Computed values

Pb₃CdSeTe₃ in #8 by HSE -> atomic volume 32.1 Å³/atom
HP-clinoenstatite MgSiO₃, C(O) (4-fold site), 8.33% C by r²SCAN -> theoretical width of the largest electronic gap close to EF 2.185 eV, theoretical energy gap between occupied and unoccupied states 2.185 eV; vs lab value: undoped MgSiO3 (enstatite, Pbca): band gap = 8.8 eV (300 K, normal-incidence specular reflectance)
Ni₃CuSn₃ (010) in #8, 8.1 Å film by HSE -> electron work function 4.44 eV
Sc₂SnN (11-20) in #166, 9.8 Å film by r²SCAN -> electronic density of states near the Fermi level (within about 0.2 eV) 0.482 states/eV per atom
ZrSn₃S₇Se in #6 by rVV10 -> theoretical width of the largest electronic gap close to EF 0.317 eV, theoretical energy gap between occupied and unoccupied states 0.317 eV
IrPt2PdSi4 in Pm, Ge substituting for Si (site 4 of 4), 25% Ge by r²SCAN -> electronic density of states near the Fermi level (within about 0.4 eV) 0.230 states/eV per atom
Ca₅Ag in #12, neutral Vac(Ca) (10-fold site), 36-atom cell, Ag-rich by r2SCAN+SOC (remark: doubtful: it includes the strain energy of another functional's geometry) -> formation enthalpy 1.03 eV
Hf3ZrC4 in Pm-3m, neutral Hf vacancy, 32-atom cell by r2SCAN+SOC (remark: doubtful: the cell's symmetry or starting geometry may have kept it from a lower structure) -> electronic density of states near the Fermi level (within about 0.4 eV) 0.237 states/eV per atom
SrPd₄Si₄, film with its surfaces parallel to the (100) planes, about 8 Å thick (on the ordered crystal's own axes), with Pt for the outermost Pd by GGA-PBEsol -> mean nearest-neighbour distance 2.481 angstrom, z_max − z_min of the atomic positions 7.136 angstrom, distance from a substituted site to the nearest host atom in the film 2.370 angstrom
AuCu₂Zn in #47 by HSE (remark: doubtful: it includes the strain energy of another functional's geometry) -> heat of formation -0.11 eV/atom
MgCdZn₂Se₄ in #25, Hg(Mg), 1 in 4 by r²SCAN -> cell length a 4.126 angstrom, b lattice parameter 4.130 angstrom, cell length c 11.84 angstrom, average distance from the dopant site to its 4 nearest neighbors 2.658 angstrom, lattice volume change on a per-atom basis 0.720 %
LaO₃ in #63 by r2SCAN+D3(BJ)-ATM -> atomic volume 13.3 Å³/atom
Ta3Nb2N5 in P-6m2, neutral Ta-on-Nb antisite, 40-atom cell by HSE -> electronic density of states near the Fermi level (within about 0.4 eV) 0.031 states/eV per atom
Ta₅Mo₂ (001) in #12, 21.5 Å film by EAM (force field) -> surface energy γ 2.55 J m⁻²
BaPtAl₂ in #63, neutral Al(Pt), 32-atom cell, from the pure elements by MS-B86bl (remark: doubtful: it includes the strain energy of another functional's geometry) -> formation enthalpy 2.37 eV
Hf₂PdNi₃Al₂ (11-20) in #156, 6.1 Å film by HSE -> theoretical band gap Eg 0.00 eV